Relaxed structures from a DFT study of Cu on Ga's site at the P core of the Lomer edge dislocation in GaP (F-43m)

They can include metastable forms and reference structures, such as a clean host or a free molecule. Learned potentials proposed many of the starting structures, and made any amorphous part.

The defect in the dipole's cell (CuGa279P280, charge -1, net moment 0.8 μB), relaxed in r2SCAN:
560
Lattice="19.1433 -19.3605 -1.9294 19.1434 19.3605 1.9258 0 0 15.4207" pbc="T T T"
Ga 19.159 -17.3 -0.01
P 17.36 -15.861 -0.004
P 21.183 -15.919 -0.004
Ga 19.662 -11.773 -0.003
Ga 23.5 -11.807 -0.003
Ga 15.909 -11.68 -0.005
Ga 12.147 -11.517 -0.005
P 25.497 -10.459 -0.003
P 21.599 -10.389 -0.003
P 10.208 -10.256 -0.001
P 14.078 -10.263 -0.003
P 17.82 -10.34 -0.003
Ga 8.288 -6.418 0
Ga 12.125 -6.418 -0.003
Ga 15.881 -6.311 -0.004
Ga 19.607 -6.224 -0.003
Ga 23.472 -6.203 -0.003
Ga 27.414 -6.109 -0.003
Ga 31.322 -6.117 -0.003
P 10.206 -5.168 0
P 6.455 -5.024 0.002
P 13.958 -5.025 -0.002
P 17.667 -4.843 -0.002
P 21.481 -4.829 -0.002
P 25.374 -4.768 -0.003
P 33.336 -4.766 -0.003
P 29.37 -4.645 -0.003
Ga 8.993 -1.198 0.001
Ga 11.421 -1.198 0.001
Ga 5.316 -0.791 0
Ga 15.098 -0.793 -0.001
Ga 1.453 -0.709 0
Ga 18.956 -0.715 -0.001
Ga 22.847 -0.666 -0.002
Ga 26.828 -0.555 -0.003
Cu 31.958 -0.563 -0.004
Ga 35.809 -0.64 -0.004
P 31.551 -1.879 1.845
Ga 30.989 2.523 1.845
P 18.772 -18.647 1.919
Ga 21.396 -14.555 1.923
Ga 17.583 -14.513 1.92
P 23.409 -13.206 1.924
P 19.543 -13.138 1.925
P 15.829 -13.002 1.922
Ga 10.208 -8.968 1.925
Ga 14.074 -8.973 1.923
Ga 17.831 -9.001 1.924
Ga 21.611 -8.999 1.924
Ga 25.498 -9.023 1.924
P 8.271 -7.707 1.928
P 12.143 -7.706 1.925
P 15.95 -7.626 1.924
P 19.697 -7.594 1.925
P 23.54 -7.613 1.924
P 27.425 -7.564 1.922
Ga 10.205 -3.891 1.927
Ga 6.566 -3.715 1.93
Ga 13.847 -3.715 1.924
Ga 17.478 -3.486 1.925
Ga 21.304 -3.452 1.925
Ga 25.262 -3.359 1.922
Ga 33.406 -3.345 1.926
Ga 29.474 -3.196 1.935
P 8.451 -2.436 1.929
P 11.96 -2.438 1.931
P 4.908 -2.13 1.927
P 15.505 -2.131 1.927
P 19.294 -2.067 1.926
P 23.158 -2.033 1.924
P 35.528 -2.035 1.916
P 27.185 -1.928 1.919
Ga 7.861 1.828 1.927
Ga 12.553 1.826 1.928
Ga 3.882 2.013 1.926
Ga 16.532 2.011 1.927
Ga 20.394 2.059 1.926
Ga 24.182 2.119 1.921
Ga 34.527 2.093 1.866
Ga 27.701 2.578 1.912
P 10.208 2.978 1.927
P 5.992 3.325 1.925
P 14.424 3.322 1.929
P 18.375 3.439 1.928
P 22.195 3.495 1.927
P 32.932 3.747 1.918
P 25.757 3.779 1.928
P 29.364 4.112 1.925
Ga 8.274 7.415 1.927
Ga 12.146 7.414 1.927
Ga 16.06 7.552 1.928
Ga 19.897 7.588 1.928
Ga 23.645 7.69 1.927
Ga 27.412 7.849 1.925
P 10.209 8.877 1.927
P 14.065 8.898 1.927
P 17.961 8.968 1.928
P 21.734 9.026 1.928
P 25.48 9.099 1.927
Ga 19.946 13.142 1.927
Ga 23.674 13.052 1.928
Ga 16.083 13.162 1.927
P 18.075 14.534 1.926
P 21.889 14.519 1.927
Ga 19.154 -17.307 3.848
P 17.353 -15.871 3.849
Ga 15.908 -11.681 3.849
P 25.369 -4.77 3.849
P 33.34 -4.782 3.85
P 29.356 -4.668 3.849
Ga 35.835 -0.672 3.837
Ga 26.807 -0.58 3.838
Ga 31.882 -0.63 3.802
P 34.02 0.786 3.83
P 28.236 1.3 3.846
P 30.476 1.288 3.834
Ga 33.036 5.07 3.836
Ga 29.354 5.355 3.844
P 21.177 -15.922 3.85
Ga 19.661 -11.775 3.852
Ga 23.499 -11.808 3.851
Ga 12.148 -11.515 3.851
P 25.496 -10.461 3.851
P 21.598 -10.391 3.852
P 10.209 -10.255 3.854
P 14.078 -10.262 3.852
P 17.819 -10.34 3.851
Ga 8.289 -6.418 3.856
Ga 12.124 -6.418 3.852
Ga 15.881 -6.311 3.851
Ga 19.605 -6.225 3.852
Ga 23.468 -6.205 3.851
Ga 27.399 -6.125 3.853
Ga 31.322 -6.13 3.858
P 10.206 -5.168 3.855
P 6.455 -5.024 3.857
P 13.958 -5.025 3.853
P 17.666 -4.843 3.853
P 21.479 -4.829 3.852
Ga 8.993 -1.197 3.856
Ga 11.42 -1.197 3.857
Ga 5.312 -0.791 3.855
Ga 15.099 -0.793 3.854
Ga 1.448 -0.713 3.851
Ga 18.957 -0.716 3.853
Ga 22.847 -0.67 3.85
P 7.421 0.506 3.854
P 12.992 0.505 3.856
P 3.51 0.665 3.852
P 16.901 0.664 3.854
P 20.777 0.713 3.853
P 24.665 0.788 3.851
Ga 10.208 4.449 3.855
Ga 6.154 4.711 3.853
Ga 14.261 4.709 3.856
Ga 18.161 4.806 3.855
Ga 21.976 4.852 3.854
Ga 25.659 5.094 3.853
P 8.249 5.964 3.854
P 12.167 5.963 3.855
P 16.15 6.152 3.856
P 20.015 6.22 3.855
P 23.72 6.37 3.856
P 27.421 6.571 3.853
P 31.285 6.568 3.851
Ga 10.213 10.328 3.855
Ga 14.068 10.335 3.855
Ga 17.948 10.361 3.855
Ga 21.725 10.366 3.855
Ga 25.483 10.391 3.855
P 16.022 11.745 3.854
P 23.607 11.736 3.856
P 12.141 11.791 3.854
P 19.86 11.769 3.854
Ga 18.239 15.918 3.851
Ga 22.075 15.879 3.854
P 20.259 17.296 3.851
P 18.772 -18.648 5.78
Ga 21.393 -14.557 5.779
Ga 17.577 -14.519 5.779
P 23.406 -13.208 5.778
P 19.539 -13.143 5.779
P 15.831 -12.999 5.78
Ga 10.208 -8.968 5.781
Ga 14.074 -8.972 5.779
Ga 17.829 -9.002 5.779
Ga 21.609 -9 5.779
Ga 25.493 -9.029 5.78
P 8.271 -7.706 5.783
P 12.143 -7.706 5.78
P 15.95 -7.625 5.779
P 19.695 -7.595 5.779
P 23.538 -7.614 5.779
P 27.42 -7.572 5.779
Ga 10.205 -3.89 5.782
Ga 6.566 -3.715 5.785
Ga 13.846 -3.716 5.78
Ga 17.477 -3.486 5.78
Ga 21.3 -3.453 5.78
Ga 25.244 -3.373 5.778
Ga 33.457 -3.384 5.774
Ga 29.373 -3.24 5.777
P 8.451 -2.436 5.785
P 11.961 -2.438 5.786
P 4.907 -2.13 5.782
P 15.505 -2.131 5.782
P 19.293 -2.067 5.781
P 23.155 -2.034 5.78
P 35.539 -2.035 5.775
P 27.166 -1.929 5.777
P 31.539 -1.933 5.781
Ga 7.858 1.827 5.782
Ga 12.554 1.826 5.783
Ga 3.877 2.01 5.78
Ga 16.533 2.01 5.782
Ga 20.396 2.057 5.781
Ga 24.183 2.116 5.778
Ga 34.511 2.099 5.759
Ga 27.706 2.57 5.773
Ga 30.999 2.557 5.761
P 10.207 2.977 5.782
P 5.988 3.323 5.78
P 14.425 3.322 5.783
P 18.377 3.438 5.782
P 22.198 3.493 5.782
P 25.762 3.773 5.78
P 32.938 3.766 5.776
P 29.355 4.118 5.778
Ga 8.272 7.413 5.782
Ga 12.146 7.412 5.782
Ga 16.061 7.55 5.783
Ga 19.898 7.587 5.783
Ga 23.646 7.691 5.783
Ga 27.413 7.849 5.78
P 10.208 8.875 5.781
P 14.065 8.896 5.782
P 17.961 8.967 5.782
P 21.735 9.026 5.783
P 25.481 9.1 5.782
Ga 16.091 13.15 5.784
Ga 19.948 13.141 5.781
Ga 23.675 13.052 5.783
P 18.076 14.532 5.779
P 21.89 14.519 5.781
Ga 19.154 -17.307 7.712
P 17.353 -15.871 7.71
P 21.177 -15.922 7.707
Ga 19.66 -11.775 7.706
Ga 23.497 -11.81 7.706
Ga 15.908 -11.681 7.71
Ga 12.148 -11.515 7.71
P 25.494 -10.464 7.707
P 21.597 -10.391 7.706
P 10.209 -10.256 7.709
P 14.078 -10.262 7.707
P 17.819 -10.34 7.707
Ga 8.288 -6.418 7.711
Ga 12.124 -6.418 7.708
Ga 15.88 -6.311 7.707
Ga 19.604 -6.225 7.707
Ga 23.464 -6.209 7.707
Ga 27.389 -6.134 7.707
Ga 31.321 -6.137 7.708
P 10.206 -5.167 7.71
P 6.455 -5.024 7.712
P 13.958 -5.025 7.708
P 17.665 -4.843 7.708
P 21.477 -4.83 7.708
P 25.365 -4.773 7.707
P 33.34 -4.779 7.708
P 29.351 -4.671 7.707
Ga 8.993 -1.196 7.713
Ga 11.419 -1.196 7.711
Ga 5.312 -0.791 7.711
Ga 15.099 -0.793 7.709
Ga 1.449 -0.716 7.71
Ga 18.957 -0.716 7.709
Ga 22.846 -0.672 7.709
Ga 35.845 -0.678 7.707
Ga 26.8 -0.583 7.708
Ga 31.903 -0.592 7.707
P 7.42 0.506 7.709
P 12.992 0.505 7.712
P 3.509 0.664 7.709
P 16.902 0.663 7.71
P 20.778 0.712 7.709
P 24.665 0.786 7.709
P 34.03 0.785 7.706
P 28.233 1.297 7.707
P 30.473 1.294 7.707
Ga 10.207 4.447 7.71
Ga 6.152 4.71 7.708
Ga 14.261 4.708 7.711
Ga 18.163 4.804 7.71
Ga 21.978 4.85 7.71
Ga 25.663 5.089 7.708
Ga 33.039 5.078 7.706
Ga 29.354 5.357 7.707
P 8.248 5.962 7.709
P 12.167 5.961 7.71
P 16.151 6.15 7.71
P 20.017 6.219 7.71
P 23.724 6.366 7.709
P 27.422 6.571 7.708
P 31.285 6.569 7.706
Ga 10.21 10.321 7.711
Ga 14.07 10.328 7.711
Ga 17.952 10.357 7.712
Ga 21.725 10.366 7.71
Ga 25.484 10.391 7.71
P 16.025 11.738 7.711
P 23.607 11.737 7.71
P 12.141 11.783 7.711
P 19.86 11.769 7.71
Ga 18.25 15.908 7.706
Ga 22.076 15.877 7.709
P 20.259 17.296 7.707
P 18.772 -18.647 9.64
Ga 21.396 -14.555 9.635
Ga 17.582 -14.513 9.639
P 23.408 -13.206 9.634
P 19.543 -13.139 9.633
P 15.829 -13.002 9.637
Ga 10.208 -8.968 9.637
Ga 14.073 -8.973 9.636
Ga 17.83 -9.001 9.635
Ga 21.609 -9 9.634
Ga 25.493 -9.029 9.634
P 8.271 -7.707 9.638
P 12.143 -7.706 9.636
P 15.95 -7.626 9.635
P 19.696 -7.594 9.635
P 23.538 -7.614 9.635
P 27.42 -7.572 9.636
Ga 10.205 -3.89 9.637
Ga 6.566 -3.715 9.64
Ga 13.846 -3.716 9.635
Ga 17.477 -3.486 9.636
Ga 21.3 -3.454 9.636
Ga 25.244 -3.373 9.638
Ga 33.457 -3.384 9.64
Ga 29.373 -3.24 9.637
P 8.45 -2.436 9.639
P 11.96 -2.437 9.64
P 4.908 -2.13 9.638
P 15.504 -2.131 9.637
P 19.293 -2.067 9.637
P 23.155 -2.034 9.637
P 35.539 -2.035 9.639
P 27.166 -1.929 9.639
P 31.539 -1.933 9.633
Ga 7.857 1.827 9.637
Ga 12.554 1.826 9.639
Ga 3.877 2.01 9.638
Ga 16.533 2.01 9.638
Ga 20.396 2.057 9.638
Ga 24.183 2.116 9.639
Ga 27.706 2.57 9.642
P 10.207 2.977 9.637
P 5.988 3.323 9.636
P 14.424 3.322 9.639
P 18.377 3.438 9.638
P 22.197 3.493 9.638
P 25.762 3.772 9.636
P 32.938 3.766 9.637
P 29.356 4.118 9.637
Ga 8.271 7.41 9.637
Ga 12.146 7.409 9.637
Ga 16.062 7.548 9.638
Ga 19.9 7.585 9.638
Ga 23.646 7.691 9.636
Ga 27.413 7.85 9.636
P 10.207 8.871 9.637
P 14.066 8.892 9.638
P 17.963 8.964 9.638
P 21.735 9.025 9.637
P 25.481 9.1 9.636
Ga 16.096 13.146 9.637
Ga 19.949 13.139 9.638
Ga 23.675 13.052 9.638
P 18.077 14.532 9.637
P 21.889 14.52 9.637
Ga 34.511 2.098 9.654
Ga 30.999 2.556 9.653
Ga 19.158 -17.3 11.57
P 17.36 -15.861 11.562
P 21.183 -15.919 11.562
Ga 19.662 -11.773 11.561
Ga 23.5 -11.808 11.562
Ga 15.909 -11.68 11.564
Ga 12.147 -11.517 11.566
P 25.496 -10.46 11.564
P 21.599 -10.39 11.562
P 10.208 -10.256 11.564
P 14.078 -10.263 11.563
P 17.82 -10.34 11.562
Ga 8.288 -6.418 11.566
Ga 12.125 -6.418 11.563
Ga 15.881 -6.311 11.562
Ga 19.605 -6.225 11.563
Ga 23.468 -6.206 11.564
Ga 27.398 -6.126 11.562
Ga 31.322 -6.13 11.557
P 10.206 -5.168 11.565
P 6.455 -5.025 11.567
P 13.958 -5.025 11.563
P 17.666 -4.843 11.563
P 21.479 -4.829 11.564
P 25.369 -4.77 11.566
P 33.34 -4.782 11.566
P 29.356 -4.668 11.566
Ga 8.992 -1.197 11.567
Ga 11.419 -1.197 11.566
Ga 5.312 -0.791 11.567
Ga 15.099 -0.793 11.565
Ga 1.448 -0.713 11.569
Ga 18.957 -0.716 11.565
Ga 22.847 -0.67 11.567
Ga 35.834 -0.672 11.576
Ga 26.807 -0.58 11.577
Ga 31.882 -0.632 11.612
P 7.421 0.507 11.565
P 12.992 0.505 11.567
P 3.51 0.665 11.565
P 16.901 0.664 11.565
P 20.777 0.713 11.565
P 24.665 0.788 11.567
P 34.019 0.785 11.583
P 28.236 1.3 11.569
P 30.477 1.287 11.579
Ga 10.208 4.448 11.565
Ga 6.154 4.71 11.564
Ga 14.261 4.708 11.566
Ga 18.162 4.805 11.566
Ga 21.976 4.852 11.566
Ga 25.659 5.094 11.564
Ga 33.036 5.07 11.577
Ga 29.353 5.356 11.569
P 8.249 5.963 11.565
P 12.167 5.962 11.566
P 16.151 6.15 11.567
P 20.015 6.219 11.566
P 23.721 6.369 11.563
P 27.421 6.571 11.563
P 31.285 6.568 11.562
Ga 10.21 10.32 11.564
Ga 14.07 10.328 11.564
Ga 17.952 10.357 11.565
Ga 21.725 10.365 11.566
Ga 25.484 10.391 11.565
P 16.024 11.738 11.564
P 23.607 11.736 11.565
P 12.14 11.783 11.564
P 19.86 11.768 11.565
Ga 18.25 15.908 11.567
Ga 22.076 15.877 11.566
P 20.259 17.296 11.565
P 18.78 -18.646 13.49
Ga 21.398 -14.553 13.489
Ga 17.586 -14.511 13.489
P 23.411 -13.205 13.49
P 19.546 -13.136 13.489
P 15.831 -13.001 13.49
Ga 10.207 -8.968 13.492
Ga 14.074 -8.973 13.49
Ga 17.831 -9.001 13.49
Ga 21.611 -8.999 13.49
Ga 25.498 -9.023 13.491
P 8.271 -7.707 13.494
P 12.143 -7.706 13.491
P 15.95 -7.626 13.49
P 19.697 -7.594 13.49
P 23.54 -7.613 13.491
P 27.425 -7.564 13.493
Ga 10.205 -3.891 13.492
Ga 6.566 -3.716 13.495
Ga 13.846 -3.716 13.49
Ga 17.478 -3.486 13.491
Ga 21.304 -3.452 13.491
Ga 25.261 -3.359 13.493
Ga 33.406 -3.345 13.489
Ga 29.474 -3.197 13.479
P 8.45 -2.437 13.494
P 11.96 -2.438 13.495
P 4.908 -2.13 13.493
P 15.505 -2.131 13.492
P 19.294 -2.067 13.492
P 23.158 -2.033 13.493
P 35.528 -2.035 13.497
P 27.185 -1.928 13.496
Ga 7.86 1.828 13.492
Ga 12.554 1.826 13.494
Ga 3.881 2.013 13.493
Ga 16.532 2.01 13.493
Ga 20.394 2.059 13.493
Ga 24.182 2.12 13.496
Ga 34.526 2.092 13.547
Ga 27.702 2.578 13.503
P 10.208 2.978 13.493
P 5.992 3.324 13.491
P 14.424 3.322 13.494
P 18.375 3.438 13.494
P 22.195 3.495 13.493
P 32.932 3.747 13.494
P 25.758 3.779 13.488
P 29.363 4.113 13.489
Ga 8.273 7.413 13.492
Ga 12.146 7.412 13.493
Ga 16.061 7.55 13.494
Ga 19.898 7.588 13.494
Ga 23.646 7.69 13.492
Ga 27.412 7.849 13.491
P 10.209 8.875 13.493
P 14.065 8.896 13.493
P 17.961 8.967 13.494
P 21.734 9.025 13.493
P 25.48 9.099 13.492
Ga 16.092 13.15 13.49
Ga 19.948 13.14 13.494
Ga 23.675 13.051 13.494
P 18.076 14.532 13.495
P 21.89 14.519 13.493
P 31.551 -1.879 13.57
Ga 30.988 2.524 13.567
P 7.425 0.507 15.42
P 12.992 0.505 15.422
P 3.516 0.666 15.419
P 16.9 0.664 15.42
P 20.775 0.713 15.42
P 24.664 0.788 15.419
P 33.978 0.767 15.417
P 30.491 1.17 15.416
P 28.251 1.316 15.418
Ga 10.209 4.449 15.42
Ga 6.156 4.711 15.419
Ga 14.261 4.709 15.421
Ga 18.161 4.806 15.421
Ga 21.975 4.853 15.42
Ga 25.659 5.093 15.418
Ga 33.039 5.067 15.417
Ga 29.35 5.351 15.418
P 8.25 5.965 15.42
P 12.167 5.963 15.421
P 16.15 6.152 15.422
P 20.014 6.221 15.421
P 23.72 6.369 15.42
P 27.421 6.571 15.418
P 31.284 6.565 15.417
Ga 10.213 10.328 15.42
Ga 14.068 10.335 15.42
Ga 17.948 10.361 15.421
Ga 21.724 10.365 15.421
Ga 25.483 10.39 15.42
P 16.022 11.745 15.422
P 23.607 11.736 15.421
P 12.141 11.791 15.42
P 19.859 11.769 15.421
Ga 18.239 15.918 15.422
Ga 22.075 15.878 15.421
P 20.259 17.295 15.421
